Calculated properties

1. hexagonal TaMnGe [P-62m], Ta-site Zr (Zr_Ta), sublattice concentration 1/9: HSE06 hybrid DFT (remark: doubtful: it includes the strain energy of another functional's geometry) energy of substitution -1.47 eV
2. hexagonal Ta2MoN3 [P-6m2], N-site As (As_N) (next to 6 Ta), sublattice concentration 1/12: r2SCAN+rVV10+SOC energy of substitution 5.43 eV
3. Mg5Rh2Pt [Pbam], Ni substituting for Pt, 1 in 4: HSE06 hybrid DFT energy of substitution 1.73 eV
4. orthorhombic Pd7SnP2 [Fmmm], Pd-site Zn (Zn_Pd) (12-fold site), sublattice concentration 1/21: DFT (PBEsol) energy of substitution 1.02 eV
5. WZ InP, P-site As (As_P), sublattice concentration 1/18: r2SCAN+SOC (remark: doubtful: it includes the strain energy of another functional's geometry) energy of substitution 0.01 eV
6. Ba2CuZnO4 [P4/mmm], Li substituting for Cu, 1 in 4: HSE06 hybrid DFT energy of substitution -2.40 eV
7. La9AlSn2 [P4/mmm], As substituting for Sn, 1 in 4: AM05 (remark: doubtful: it includes the strain energy of another functional's geometry) energy of substitution -0.25 eV
8. hexagonal ordered Ba0.5Sr0.5Pt4B [P6/mmm], B-site Ga (Ga_B), sublattice concentration 1/6: HSE06 hybrid DFT energy of substitution 0.55 eV
9. hexagonal ScAuAl [P-62c], Au-site Zn (Zn_Au) (next to 6 Al and 3 Sc), sublattice concentration 1/12: HSE06 hybrid DFT energy of substitution 1.11 eV
10. trigonal Hf2VN3 [P-3m1], vanadium-site Ta (Ta_V), sublattice concentration 1/4: r2SCAN+SOC (remark: doubtful: it includes the strain energy of another functional's geometry) energy of substitution 0.08 eV
11. zincite (ZnO), Zn-site Pd (Pd_Zn), sublattice concentration 1/18: r2SCAN+rVV10 energy of substitution 4.55 eV
12. tetragonal Ca4MgAg3 [P4/mmm], Ag-site Au (Au_Ag) (site 2 of 3), sublattice concentration 1/12: HSE06 hybrid DFT energy of substitution -0.85 eV
13. face-centered cubic Pt, Ir substitutional (Ir_Pt), sublattice concentration 1/27: mBEEF energy of substitution 0.33 eV
14. D88 Zr5Si3, Zr-site Bi (Bi_Zr) (8-fold site), sublattice concentration 1/20: MACE-MPA-0 (machine-learned potential) energy of substitution 2.56 eV
15. tetragonal Hf2Si [I4/mcm], Hf-site Ru (Ru_Hf), sublattice concentration 1/16: r2SCAN meta-GGA energy of substitution 0.96 eV
16. δ′-Ti2N [I41/amd], In substituting for Ti, 1 in 20: optB88-vdW (remark: doubtful: it includes the strain energy of another functional's geometry) energy of substitution 3.64 eV